Calculated properties

At the PBEsol level, the band of the O-H stretch of weakly hydrogen-bonded OH bonded to Si (one mode per cell) at the reacting site before the step O-H* + O-Hf(NEtMe)3* → (O)2Hf(NEtMe)2* + HNEtMe (earlier: Hf(NEtMe)4 binds at O-H and loses NEtMe as HNEtMe) on amorphous SiO$_2$ surface carrying 4.1 × 10¹⁴ OH/cm² (1.5 nm² cell) (remark: not checked against measurements; one small patch, and a learned potential made the glass) shows an infrared intensity per cell for polarization perpendicular to the surface of 4.0 km/mol.
According to r²SCAN+rVV10, the band of the antisymmetric deformation of CH3 bonded to Si (2 modes per cell) at the reacting site after the step SiH3CH3(g) → SiH2CH3* + H* (at the two atoms of one dimer (bare Si and bare Ge)) on pristine Si(001)(2×1) (2.4 nm² cell) (remark: not checked against measurements; this method's intensities are noisy on Si and Ge, and weak ones by twofold or more; the product may have lower forms) has an infrared intensity per cell for polarization perpendicular to the surface of 4.7 km/mol.